DFT results

* MgZnAl4O8 [R3m]: PBEsol (remark: without LO-TO splitting) highest-frequency Γ mode without LO–TO splitting 770 cm-1
* Li3H3I2ClBr3 [Cm], +0.5% biaxial strain in the (001) plane: DD-r2SCANH+SOC theoretical lowest direct band-gap energy E_dir 6.828 eV
* orthorhombic WNb3Ta2 [Cmmm, No. 65]: r²SCAN ρ_calc 12.97 g/cm^3, mean nearest-neighbour (NN) spacing 2.793 angstrom, length of lattice vector a 4.689 angstrom, b-axis length 13.80 angstrom, c-axis lattice parameter 3.262 angstrom, average distance between Nb and its 8 nearest neighbours 2.841 angstrom
* rhombohedral Bi2BaO4 [R-3m, No. 166]: r2SCAN+rVV10 E_form -1.55 eV/atom
* triclinic SnCoCl4F2 [P-1, No. 2]: HSE06 theoretical VBM–CBM gap 3.23 eV
* cubic TiZn6O8 [Fm-3m, No. 225], +1.5% [111] uniaxial strain, lateral dimensions fixed: PBEsol theoretical lowest direct band-gap energy E_dir 1.343 eV
* trigonal BeSe [P-3m1, No. 164]: GFN1-xTB (tight binding) volume per atom 19.2 Å3/atom
* cubic CaGeO3 perovskite [Pm-3m]: r2SCAN+D3(BJ) mean high-frequency relative permittivity 3.921, long-wavelength refractive index n∞ averaged over polarisation directions 1.980, signed birefringence (nε − nω) 0.000
* rhombohedral ordered Ga0.25Al0.75As0.25Sb0.75 [R3m, No. 160]: M06-HF theoretical VBM–CBM gap 4.75 eV
* trigonal AlIn2P2As [P-3m1, No. 164]: MS0 electronic density of states near the Fermi level (within about 0.2 eV) 0.397 states/eV per atom
* monoclinic AgYSeS [Cm, No. 8]: HSE06 average distance between S and its 5 nearest neighbours 2.706 angstrom, average distance between Se and its 5 nearest neighbours 2.814 angstrom
* tetragonal HfMgBaSe4 [P4/nbm, No. 125]: PBEsol theoretical lowest direct band-gap energy E_dir 2.483 eV
* MgZn3Te4 [R3m]: r²SCAN volume per atom 29.8 Å3/atom
* monoclinic Al2InAsPSb [C2, No. 5]: HSE06 ρ_calc 4.273 g/cm^3, mean nearest-neighbour (NN) spacing 2.487 angstrom, length of lattice vector a 5.900 angstrom, b-axis length 17.71 angstrom, c-axis lattice parameter 5.898 angstrom, β (conventional cell) 90.46 deg
* chalcopyrite BeSiN2 [I-42d, No. 122], under biaxial strain of +2% in the (110) plane, other dimensions fixed: HSE06 theoretical VBM–CBM gap 4.89 eV
* tetragonal Ga2ZnMgSr [I-4m2, No. 119], (110) plane strained biaxially by +0.75%: r²SCAN (remark: without LO-TO splitting) highest-frequency Γ mode without LO–TO splitting 244 cm-1